Relaxed structures from a DFT study of atomic I adsorbed on Si-terminated NbSi2(10-12) precovered with 6.5 Br per nm²

They can include metastable forms and reference structures, such as a clean host or a free molecule. Learned potentials proposed many of the starting structures, and made any amorphous part.

A slab (Br10INb27Si60), relaxed in rev-vdW-DF2 with the first 45 atoms held:
98
Lattice="14.3393 0 0 -4.658 10.7008 0 0 0 22.5" pbc="T T F"
Si 10.837 1.617 6
Si 6.56 2.243 6.037
Si -0.275 5.184 6
Si 9.787 5.81 6.037
Si 2.952 8.751 6
Si -1.325 9.377 6.037
Si 13.782 0.504 6.487
Si 2.67 4.071 6.487
Si 5.897 7.638 6.487
Nb 8.364 0.541 6.881
Si 4.105 1.081 6.863
Nb 11.592 4.108 6.881
Si 7.332 4.648 6.863
Nb 0.479 7.674 6.881
Si 10.559 8.215 6.863
Nb 0.284 2.986 7.313
Nb 3.511 6.553 7.313
Nb 6.738 10.12 7.313
Nb 1.702 0.082 7.744
Nb 4.929 3.648 7.744
Nb 8.156 7.215 7.744
Si 9.119 3.031 7.763
Si -1.993 6.598 7.763
Si 1.234 10.165 7.763
Si 12.238 1.901 8.138
Si 1.126 5.468 8.138
Si 4.353 9.035 8.138
Si 6.803 2.023 8.588
Si 2.526 2.649 8.626
Si 10.03 5.59 8.588
Si 5.753 6.216 8.626
Si -1.082 9.157 8.588
Si 8.981 9.783 8.626
Si 9.748 0.911 9.076
Si -1.364 4.478 9.076
Si 1.863 8.045 9.076
Nb 4.331 0.947 9.47
Si 0.071 1.487 9.451
Nb 7.558 4.514 9.47
Si 3.298 5.054 9.451
Nb 10.785 8.081 9.47
Si 6.525 8.621 9.451
Nb 10.589 3.393 9.901
Nb -0.523 6.96 9.901
Nb 2.704 10.526 9.901
Nb 12.001 0.494 10.275
Si 5.092 3.45 10.288
Nb 0.886 4.094 10.338
Si 8.312 6.994 10.323
Nb 4.13 7.62 10.309
Si -2.799 10.568 10.346
Si 8.222 2.298 10.69
Si 11.384 5.866 10.681
Si 0.337 9.396 10.716
Si 1.765 6.658 11.107
Si 4.958 10.196 11.137
Si 2.573 2.376 11.19
Si 12.84 3.074 11.202
Si 5.982 6.021 11.243
Si 9.146 9.552 11.212
Si 5.798 1.236 11.68
Si 8.936 4.891 11.722
Si -2.162 8.434 11.78
Nb 0.219 1.372 12.039
Si -0.83 5.406 12.018
Nb 6.745 8.518 11.995
Nb 3.617 4.999 12.051
Si 2.592 9.005 12.123
Si 10.413 1.837 12.189
Nb 6.548 3.76 12.37
Nb 9.79 7.352 12.405
Nb 3.357 0.144 12.498
Nb 7.997 0.804 12.823
Nb 11.152 4.375 12.831
Si 12.211 0.194 12.871
Si 4.211 2.568 12.87
Si 4.446 7.57 12.909
Nb 0.158 7.855 12.856
Si 1.267 4.929 12.992
Si -3.704 9.897 13.12
Si 7.452 6.291 13.267
Si 8.79 3.153 13.511
Si -2.245 6.647 13.515
Si 1.011 10.209 13.511
Si 12.508 2.382 13.819
Si 5.249 9.976 13.754
Si 2.377 6.92 13.932
Br 0.83 2.913 14.317
I 4.871 4.134 14.758
Br 9.759 8.673 14.903
Br 3.007 0.363 15.159
Br 6.793 0.458 15.317
Br 9.919 4.127 15.302
Br -1 7.436 15.322
Br 7.2 6.445 15.57
Br 12.466 1.668 16.015
Br 5.447 9.559 15.984
Br 2.637 6.661 16.183

A slab (Br10INb27Si60), relaxed in rev-vdW-DF2 with the first 45 atoms held:
98
Lattice="14.3393 0 0 -4.658 10.7008 0 0 0 22.5" pbc="T T F"
Si 10.837 1.617 6
Si 6.56 2.243 6.037
Si -0.275 5.184 6
Si 9.787 5.81 6.037
Si 2.952 8.751 6
Si -1.325 9.377 6.037
Si 13.782 0.504 6.487
Si 2.67 4.071 6.487
Si 5.897 7.638 6.487
Nb 8.364 0.541 6.881
Si 4.105 1.081 6.863
Nb 11.592 4.108 6.881
Si 7.332 4.648 6.863
Nb 0.479 7.674 6.881
Si 10.559 8.215 6.863
Nb 0.284 2.986 7.313
Nb 3.511 6.553 7.313
Nb 6.738 10.12 7.313
Nb 1.702 0.082 7.744
Nb 4.929 3.648 7.744
Nb 8.156 7.215 7.744
Si 9.119 3.031 7.763
Si -1.993 6.598 7.763
Si 1.234 10.165 7.763
Si 12.238 1.901 8.138
Si 1.126 5.468 8.138
Si 4.353 9.035 8.138
Si 6.803 2.023 8.588
Si 2.526 2.649 8.626
Si 10.03 5.59 8.588
Si 5.753 6.216 8.626
Si -1.082 9.157 8.588
Si 8.981 9.783 8.626
Si 9.748 0.911 9.076
Si -1.364 4.478 9.076
Si 1.863 8.045 9.076
Nb 4.331 0.947 9.47
Si 0.071 1.487 9.451
Nb 7.558 4.514 9.47
Si 3.298 5.054 9.451
Nb 10.785 8.081 9.47
Si 6.525 8.621 9.451
Nb 10.589 3.393 9.901
Nb -0.523 6.96 9.901
Nb 2.704 10.526 9.901
Nb 11.999 0.488 10.263
Si 5.073 3.428 10.323
Nb 0.902 4.075 10.341
Si 8.328 7.006 10.321
Nb 4.125 7.63 10.288
Si -2.802 10.591 10.348
Si 8.201 2.295 10.702
Si 11.398 5.869 10.683
Si 0.338 9.41 10.718
Si 1.753 6.677 11.121
Si 4.948 10.202 11.138
Si 12.854 3.063 11.197
Si 5.957 5.988 11.185
Si 9.163 9.552 11.228
Si 2.671 2.437 11.339
Si 8.942 4.892 11.744
Si 5.717 1.321 11.771
Si -2.169 8.468 11.794
Nb 0.23 1.345 12.035
Nb 3.587 4.992 11.952
Si -0.805 5.404 12.022
Nb 6.727 8.527 11.979
Si 2.583 9.002 12.129
Si 10.423 1.834 12.157
Nb 6.566 3.795 12.4
Nb 9.796 7.344 12.443
Nb 3.363 0.168 12.454
Nb 7.989 0.798 12.838
Nb 11.175 4.375 12.824
Si 12.187 0.205 12.86
Si 4.439 7.522 12.872
Nb 0.17 7.856 12.857
Si 1.291 4.892 12.989
Si 7.422 6.337 13.092
Si -3.699 9.912 13.237
Si 4.234 2.771 13.255
Si 8.852 3.122 13.508
Si -2.221 6.653 13.503
Si 0.999 10.219 13.511
Si 5.227 9.92 13.75
Si 12.521 2.381 13.831
Si 2.401 6.836 13.944
Br 0.743 2.879 14.331
Br 6.403 5.207 14.859
Br 9.487 8.531 14.906
Br -2.082 10.633 15.055
Br 6.824 0.393 15.332
Br -0.952 7.316 15.341
Br 4.05 2.914 15.545
I 9.949 4.289 15.513
Br 5.551 9.243 15.916
Br 12.42 1.531 15.989
Br 2.712 6.518 16.164

A slab (Br10INb27Si60), relaxed in rev-vdW-DF2 with the first 45 atoms held:
98
Lattice="14.3393 0 0 -4.658 10.7008 0 0 0 22.5" pbc="T T F"
Si 10.837 1.617 6
Si 6.56 2.243 6.037
Si -0.275 5.184 6
Si 9.787 5.81 6.037
Si 2.952 8.751 6
Si -1.325 9.377 6.037
Si 13.782 0.504 6.487
Si 2.67 4.071 6.487
Si 5.897 7.638 6.487
Nb 8.364 0.541 6.881
Si 4.105 1.081 6.863
Nb 11.592 4.108 6.881
Si 7.332 4.648 6.863
Nb 0.479 7.674 6.881
Si 10.559 8.215 6.863
Nb 0.284 2.986 7.313
Nb 3.511 6.553 7.313
Nb 6.738 10.12 7.313
Nb 1.702 0.082 7.744
Nb 4.929 3.648 7.744
Nb 8.156 7.215 7.744
Si 9.119 3.031 7.763
Si -1.993 6.598 7.763
Si 1.234 10.165 7.763
Si 12.238 1.901 8.138
Si 1.126 5.468 8.138
Si 4.353 9.035 8.138
Si 6.803 2.023 8.588
Si 2.526 2.649 8.626
Si 10.03 5.59 8.588
Si 5.753 6.216 8.626
Si -1.082 9.157 8.588
Si 8.981 9.783 8.626
Si 9.748 0.911 9.076
Si -1.364 4.478 9.076
Si 1.863 8.045 9.076
Nb 4.331 0.947 9.47
Si 0.071 1.487 9.451
Nb 7.558 4.514 9.47
Si 3.298 5.054 9.451
Nb 10.785 8.081 9.47
Si 6.525 8.621 9.451
Nb 10.589 3.393 9.901
Nb -0.523 6.96 9.901
Nb 2.704 10.526 9.901
Nb 12.008 0.491 10.284
Si 5.064 3.416 10.309
Nb 0.896 4.08 10.341
Si 8.327 7.03 10.317
Nb 4.127 7.635 10.294
Si -2.81 10.58 10.347
Si 8.212 2.289 10.685
Si 11.401 5.871 10.677
Si 0.335 9.406 10.714
Si 1.748 6.688 11.124
Si 4.971 10.174 11.131
Si 12.846 3.066 11.211
Si 5.9 5.95 11.151
Si 2.665 2.422 11.254
Si 9.215 9.607 11.25
Si 5.733 1.307 11.734
Si 8.969 4.854 11.702
Si -2.142 8.46 11.771
Nb 0.255 1.371 12.023
Nb 3.551 4.987 11.962
Si -0.848 5.433 12.04
Si 10.412 1.852 12.142
Nb 6.777 8.521 12.099
Si 2.608 8.989 12.126
Nb 3.388 0.196 12.403
Nb 6.567 3.749 12.377
Nb 9.768 7.359 12.421
Nb 7.993 0.796 12.82
Nb 11.16 4.396 12.825
Si 12.177 0.309 12.876
Si 4.454 7.521 12.896
Nb 0.16 7.865 12.878
Si 1.247 4.919 12.974
Si 7.386 6.183 13.003
Si 4.235 2.766 13.072
Si -3.592 9.895 13.287
Si 8.839 3.119 13.495
Si 1.036 10.201 13.479
Si -2.296 6.713 13.554
Si 5.248 10.018 13.764
Si 12.491 2.446 13.902
Si 2.423 6.817 13.939
Br 0.662 2.937 14.346
Br 8.217 8.165 14.495
Br 3.582 1.507 14.932
Br 6.335 5.089 14.859
Br 6.88 0.343 15.325
Br 9.836 4.257 15.282
I -0.893 7.414 15.567
Br -3.653 9.992 15.607
Br 5.415 9.454 15.985
Br 12.298 1.752 16.09
Br 2.811 6.324 16.13

A slab (Br10INb27Si60), relaxed in rev-vdW-DF2 with the first 45 atoms held:
98
Lattice="14.3393 0 0 -4.658 10.7008 0 0 0 22.5" pbc="T T F"
Si 10.837 1.617 6
Si 6.56 2.243 6.037
Si -0.275 5.184 6
Si 9.787 5.81 6.037
Si 2.952 8.751 6
Si -1.325 9.377 6.037
Si 13.782 0.504 6.487
Si 2.67 4.071 6.487
Si 5.897 7.638 6.487
Nb 8.364 0.541 6.881
Si 4.105 1.081 6.863
Nb 11.592 4.108 6.881
Si 7.332 4.648 6.863
Nb 0.479 7.674 6.881
Si 10.559 8.215 6.863
Nb 0.284 2.986 7.313
Nb 3.511 6.553 7.313
Nb 6.738 10.12 7.313
Nb 1.702 0.082 7.744
Nb 4.929 3.648 7.744
Nb 8.156 7.215 7.744
Si 9.119 3.031 7.763
Si -1.993 6.598 7.763
Si 1.234 10.165 7.763
Si 12.238 1.901 8.138
Si 1.126 5.468 8.138
Si 4.353 9.035 8.138
Si 6.803 2.023 8.588
Si 2.526 2.649 8.626
Si 10.03 5.59 8.588
Si 5.753 6.216 8.626
Si -1.082 9.157 8.588
Si 8.981 9.783 8.626
Si 9.748 0.911 9.076
Si -1.364 4.478 9.076
Si 1.863 8.045 9.076
Nb 4.331 0.947 9.47
Si 0.071 1.487 9.451
Nb 7.558 4.514 9.47
Si 3.298 5.054 9.451
Nb 10.785 8.081 9.47
Si 6.525 8.621 9.451
Nb 10.589 3.393 9.901
Nb -0.523 6.96 9.901
Nb 2.704 10.526 9.901
Nb 12.002 0.493 10.274
Si 5.085 3.436 10.311
Nb 0.89 4.086 10.341
Si 8.315 6.994 10.324
Nb 4.131 7.626 10.296
Si -2.79 10.582 10.354
Si 8.206 2.297 10.701
Si 11.388 5.866 10.684
Si 0.337 9.408 10.72
Si 1.752 6.681 11.124
Si 4.958 10.191 11.135
Si 2.629 2.394 11.214
Si 12.843 3.075 11.2
Si 9.15 9.554 11.216
Si 5.959 5.998 11.264
Si 8.923 4.889 11.744
Si 5.731 1.29 11.755
Si -2.153 8.449 11.79
Nb 3.579 4.99 11.941
Nb 0.229 1.376 12.037
Si -0.817 5.404 12.029
Nb 6.747 8.513 11.987
Si 2.596 8.987 12.12
Si 10.416 1.833 12.186
Nb 6.547 3.751 12.417
Nb 9.795 7.351 12.41
Nb 3.359 0.177 12.522
Nb 7.999 0.781 12.821
Nb 11.156 4.373 12.831
Si 12.211 0.197 12.868
Si 4.456 7.506 12.898
Nb 0.165 7.859 12.854
Si 1.285 4.87 12.986
Si 4.21 2.728 13.064
Si -3.702 9.9 13.126
Si 7.425 6.292 13.273
Si 8.807 3.129 13.518
Si -2.232 6.651 13.514
Si 1.027 10.193 13.511
Si 5.251 9.943 13.744
Si 12.522 2.387 13.825
Si 2.4 6.8 13.944
Br 0.831 2.891 14.34
Br 9.747 8.665 14.906
Br 5.363 3.448 14.99
Br 3.034 0.358 15.17
Br 6.889 0.274 15.331
Br 9.921 4.134 15.3
Br -0.984 7.43 15.326
Br 7.093 6.364 15.537
Br 12.453 1.664 16.014
Br 5.497 9.538 15.97
I 2.751 6.344 16.372

A slab (Br10INb27Si60), relaxed in rev-vdW-DF2 with the first 45 atoms held:
98
Lattice="14.3393 0 0 -4.658 10.7008 0 0 0 22.5" pbc="T T F"
Si 10.837 1.617 6
Si 6.56 2.243 6.037
Si -0.275 5.184 6
Si 9.787 5.81 6.037
Si 2.952 8.751 6
Si -1.325 9.377 6.037
Si 13.782 0.504 6.487
Si 2.67 4.071 6.487
Si 5.897 7.638 6.487
Nb 8.364 0.541 6.881
Si 4.105 1.081 6.863
Nb 11.592 4.108 6.881
Si 7.332 4.648 6.863
Nb 0.479 7.674 6.881
Si 10.559 8.215 6.863
Nb 0.284 2.986 7.313
Nb 3.511 6.553 7.313
Nb 6.738 10.12 7.313
Nb 1.702 0.082 7.744
Nb 4.929 3.648 7.744
Nb 8.156 7.215 7.744
Si 9.119 3.031 7.763
Si -1.993 6.598 7.763
Si 1.234 10.165 7.763
Si 12.238 1.901 8.138
Si 1.126 5.468 8.138
Si 4.353 9.035 8.138
Si 6.803 2.023 8.588
Si 2.526 2.649 8.626
Si 10.03 5.59 8.588
Si 5.753 6.216 8.626
Si -1.082 9.157 8.588
Si 8.981 9.783 8.626
Si 9.748 0.911 9.076
Si -1.364 4.478 9.076
Si 1.863 8.045 9.076
Nb 4.331 0.947 9.47
Si 0.071 1.487 9.451
Nb 7.558 4.514 9.47
Si 3.298 5.054 9.451
Nb 10.785 8.081 9.47
Si 6.525 8.621 9.451
Nb 10.589 3.393 9.901
Nb -0.523 6.96 9.901
Nb 2.704 10.526 9.901
Nb 12.015 0.486 10.309
Si 5.086 3.434 10.346
Nb 0.889 4.061 10.275
Si 8.319 7.018 10.288
Nb 4.113 7.661 10.338
Si -2.801 10.561 10.323
Si 8.222 2.262 10.715
Si 11.449 5.865 10.691
Si 0.272 9.433 10.681
Si 12.843 3.062 11.137
Si 4.991 10.224 11.106
Si 2.692 2.418 11.213
Si 5.8 5.944 11.192
Si 1.729 6.641 11.202
Si 9.21 9.588 11.243
Si 9.026 4.803 11.68
Si -2.176 8.458 11.723
Si 5.722 1.3 11.78
Nb 0.29 1.383 11.995
Nb 3.447 4.939 12.039
Si 2.398 8.972 12.017
Si 10.476 1.871 12.121
Nb 6.844 8.566 12.051
Si -0.7 5.404 12.189
Nb 3.336 0.218 12.405
Nb 9.775 7.326 12.371
Nb 6.584 3.712 12.498
Nb 11.225 4.37 12.824
Nb 0.04 7.941 12.83
Si 12.328 0.436 12.91
Nb 8.043 0.722 12.856
Si 1.098 3.762 12.87
Si 7.439 6.135 12.869
Si 4.495 8.496 12.992
Si 4.181 2.764 13.121
Si -3.66 9.859 13.268
Si 8.896 3.075 13.511
Si -2.322 6.719 13.511
Si 0.982 10.213 13.514
Si -1.202 2.844 13.756
Si 1.397 5.95 13.82
Si 5.602 10.487 13.934
Br 4.054 6.478 14.317
I 8.097 7.702 14.759
Br 3.305 1.538 14.903
Br 6.24 3.933 15.16
Br 6.884 0.304 15.322
Br 10.023 4.016 15.319
Br -1.191 7.694 15.302
Br -3.912 10.011 15.571
Br -1.002 2.427 15.985
Br 1.351 5.235 16.016
Br 5.865 10.241 16.186
